Calculated properties

We ran PBE0-D3(BJ)//ωB97X-D3(BJ) on the reaction C2H5Cl(g) + e⁻ → C2H5⁺(g) + Cl⁻(g) + e⁻ (parent molecule: chloroethane) (remark: not checked against measurements) and found that its thermochemical threshold energy at 0 K is 8.18 eV.
When gaseous NiCl2(OH2)⁺ (cation of: aquadichloronickel) is calculated with ωB97M-V//ωB97X-D3(BJ) (remark: spin-contaminated), the ground-state spin multiplicity is 2.
When adsorbed Si2H6 on Sc–Si-terminated ScSi(010) (lattice constants ordered c < a < b) is calculated with RPBE//rev-vdW-DF2 (remark: the same calculation in rev-vdW-DF2 missed its lab check), the adsorption energy (negative if bound) is -0.96 eV and the formation energy (against SiH4(g) and H2(g)) is -0.84 eV.
When MoO2Cl2 adsorbed on a full inhibitor layer of aniline (bound by aniline → C6H6N* + ½ H2; 1.9 per nm²), less one molecule per cell, on bare Ru(0001) (1.57 nm² cell) is calculated with r²SCAN+rVV10, the shortest distance from the molecule's Cl to the surface's Ru is 2.41 Å, the shortest distance from the molecule's O to the surface's Ru is 2.04 Å, the shortest distance from the molecule's Mo to the surface's Ru is 2.48 Å, the height of the precursor's Mo above the undisturbed layer's top heavy atom is 0.0 Å and the net Bader charge of the adsorbed molecule is -1.00 e.